Simulation summary

According to CCSD(T)//ωB97X-D3(BJ), gaseous InCp (name: (cyclopentadienyl)indium) (remark: not checked against measurements) has an IP_vert of 8.48 eV and an IE_ad of 7.88 eV.